We ran DFT (PBEsol) on substitutional N on the S site (site 2 of 7) in Pt$_3$SnSeS$_7$ (P1, No. 1) (1 in 28) and found that its total spin moment per cell is 1 Bohr magnetons and its maximum site-projected spin moment is 0.741 Bohr magnetons. When a (101)-oriented surface of Ti$_4$VGa$_5$ (P4/mmm, No. 123) (8.1 Å film) is calculated with r2SCAN+D3(BJ)-ATM (remark: doubtful), the DOS within ~0.2 eV of E$_F$ is 0.496 states/eV per atom, the degree of spin polarisation around E$_F$ is 37.08 % and the maximum site-projected spin moment is 1.566 Bohr magnetons. We ran DFT (PBEsol) on a (010)-oriented surface of U$_2$CrN$_3$ (Immm, No. 71) (3.7 Å film) and found that its net magnetic moment μ is 1.17 Bohr magnetons per atom. We ran r2SCAN+D3(BJ)-ATM on a 2D sheet of ZrSnTe$_4$ (P2/m, No. 10) (1 layer) and found that its cleaving energy is 0.25 J m-2.